Simulation summary

YP₅O₁₄ (C2/c, no. 15)
functional: r2SCAN
remark: without LO-TO splitting
highest optical phonon frequency at Γ: 1401 cm⁻¹

Ti₃LaO₇ (P2₁/m, no. 11)
functional: r²SCAN+U
remark: without LO-TO splitting
highest optical phonon frequency at Γ: 737 cm⁻¹

GaSiAsSe (P3m1, no. 156)
functional: r²SCAN+rVV10
remark: without LO-TO splitting
highest optical phonon frequency at Γ: 450 cm⁻¹

layered NbLiO₂
functional: r2SCAN
remark: without LO-TO splitting
highest optical phonon frequency at Γ: 715 cm⁻¹